orthorhombic Sr3B2N4 [P2_12_12_1] by DFT (r2SCAN) => hole mass (along a) 6.2 m_e, hole mass (along b) 7.4 m_e, hole mass (along c) 18 m_e
LaY6Te8 [Fm-3m] by r2SCAN+rVV10 => shear modulus 33.2 GPa, Young's modulus 83.7 GPa, Poisson ratio 0.26, density 6.08 g/cm³, hydrostatic bulk modulus 58.4 GPa, universal anisotropy index 1.8
monoclinic Na2VOF4 [C2/c] by r2SCAN+U => gap slope with pressure 1.1 meV/GPa, computed gap slope with log volume -0.05 eV, computed least direct gap slope with log volume -0.05 eV, log moment slope with log volume 0.10, hydrostatic bulk modulus 44.0 GPa
MgCdS2 [P3m1] by DFT (r2SCAN) => mean Bader charge (Mg) 1.68 e, mean Bader charge (Cd) 0.94 e, mean Bader charge (S) -1.31 e